Computed values

r2SCAN+rVV10 run on Mo(110) (clean surface), HfCl4 adsorbed on a full inhibitor layer of bis(dimethylamino)dimethylsilane (bound by SiMe2(NMe2)2 → SiC6H17N2* + ½ H2; 2.0 per nm²), less one molecule per cell,, cell footprint 1.54 nm² (remark: not checked against measurements) finished: molecular adsorption energy (negative if bound) = -2.98 eV
rev-vdW-DF2 on r2SCAN+rVV10 geometries run on densified amorphous SiO2, one H2 molecule (remark: not checked against measurements; the glass is a bond-switching model) finished: solution energy at the lowest site (from the free gas, negative if bound, median over 5 cells) = -0.08 eV
PBE0-D3(BJ) run on gaseous BCl2(NEt2) finished: dipole moment = 3.25 D, HOMO energy = -7.43 eV, calculated HOMO-LUMO gap = 7.15 eV, zero-point energy = 387.6 kJ/mol, standard entropy at 298 K = 408 J/(mol K), harmonic wavenumber of the strongest infrared band = 1535 cm-1
HSE06 run on F on O's site in amorphous In-Zn oxide (In:Zn = 1:3), at an O site originally bonded to Zn at 1.93 Å, Zn at 1.96 Å, In at 2.17 Å, Zn at 2.19 Å (remark: a learned potential made the glass; not checked against measurements; one site in one model) finished: transition level below conduction band (+1/-1) = -0.93 eV
PBE0-D3(BJ) run on gaseous RuI3 finished: shortest Ru-I distance (centre to ligand) = 2.487 Å, longest Ru-I distance (centre to ligand) = 2.523 Å, intrinsic atomic orbital charge on the central Ru = 0.58 e, Bader charge on the central Ru = 0.64 e
r2SCAN run on H_i near the interface of Si0.5Ge0.5 pseudomorphically grown on Si(001), depth 1.4 Å in Si (interface 1), bonded to 2 Si in charge state +1 and to 1 Si in charge state -1 (remark: one site in one model; one charge is only metastable; the same calculation in HSE06 missed its lab check) finished: transition level above valence band of Si0.5Ge0.5 (0/-1) = -0.15 eV
B2GP-PLYP-D3(BJ)//ωB97X-D3(BJ) run on gaseous Hf(OMe)3(SMe), name: (methanethiolato)trimethoxohafnium (remark: not checked against measurements) finished: vertical ionization energy = 8.37 eV, adiabatic ionization energy = 7.92 eV
PBEsol on r2SCAN geometries run on cubic AlN (No. 216), substitutional Fe on the Al site at the (111) intrinsic stacking fault, in the q = 0 charge state (remark: not checked against measurements) finished: segregation energy (on the site nearest the fault plane, negative if bound) = 0.123 eV, segregation energy (on the lowest site near the fault, negative if bound) = -0.002 eV
HISS run on beta-Ga2O3, vacancy-vacancy pair (Va_O–Va_O), 3-fold Ga-coordinated O site (mean distance 1.91 Å) and 4-fold Ga-coordinated O site (mean distance 2.01 Å), total magnetic moment 1 μB for q = +3 and 0 μB for q = +2, metastable configuration for q = +2 (remark: one charge is never the lowest (negative U); the pair isn't bound at some charges) finished: mass-weighted displacement ΔQ between the charge states (+3/+2) = 5.16 amu^½ Å, largest displacement of an atom between the charge states (+3/+2) = 0.52 Å
r2SCAN+rVV10 run on Ru(EtCp)2 adsorbed on amorphous HfO2 with 6.7 OH per nm², intact molecule, surface coverage 0.84 nm^-2 (remark: one small patch, and a learned potential made the glass) finished: shortest nonbonded distance from adsorbate H to surface Hf = 2.96 Å, largest change in Ru-C bond length on adsorption = 0.013 Å
r2SCAN run on amorphous ternary oxide containing gallium and zinc in a mole ratio of 1 to 1, O atom (bonded to 2 Ga and 1 Zn at 1.81 to 2.02 Å), defect-free, melt-quenched sample 1 (remark: such values missed their lab check; a learned potential made the glass) finished: quadrupole coupling C_Q of ¹⁷O = 4.98 MHz, field-gradient asymmetry η = 0.71
HSE06 ΔSCF on r2SCAN+rVV10 geometries run on bare a-InGaZnO4 surface, O atom (bonded to C, and to Zn of the surface) of intact adsorbed Mo(CO)6, surface coverage 0.86 nm⁻² (remark: not checked against measurements; one small patch, and a learned potential made the glass) finished: core-level O 1s binding-energy shift (relative to O bonded to C in gaseous hexacarbonylmolybdenum) = -0.05 eV
RPBE//rev-vdW-DF2 run on Ru(tmm)(CO)3 adsorbed on Ru(10-11), tmm: trimethylenemethane (remark: the same calculation in rev-vdW-DF2 missed its lab check on binding energies) finished: harmonic free energy of adsorption at 10 Pa (200 °C) = -0.30 eV, harmonic free energy of adsorption at 10 Pa (300 °C) = 0.01 eV, harmonic free energy of adsorption at 10 Pa (400 °C) = 0.32 eV
PBE0-D3(BJ) run on gas-phase reaction SiH2(PMe3) → SiH2 + PMe3 (remark: not checked against measurements) finished: bond dissociation enthalpy at 298 K = 188.4 kJ/mol, reaction entropy at 298 K and 1 bar = 141 J/(mol K)
HISS run on doubly H-occupied O vacancy in amorphous indium gallium zinc oxide (In:Ga:Zn = 1:2:1), site-averaged value (remark: a learned potential made the glass; not checked against measurements; a larger cell would probably lower r2SCAN's barrier at some sites) finished: lowest single-hop barrier (charge 0, from two H on metals to H2) = 1.47 eV
PBE0-D3(BJ)/SMD//B3LYP-D4 run on the aqueous cleavage of the Si-Si bond of Si(OH)3-SiH3 (a cluster model of silicon) by water, 4 further explicit waters, in pure water, an alternative to the lowest path found, associative path (remark: this method missed its lab check) finished: Gibbs energy barrier at 25 °C (largest rise from the reactants or any minimum reached first) = 92.0 kJ/mol